{"compound": "C3NO3Sc8", "space_group": "R-3m", "method": "r2SCAN meta-GGA", "interband ε_2 at 3 eV": 6.7, "interband ε_2 at 5 eV": 6.9}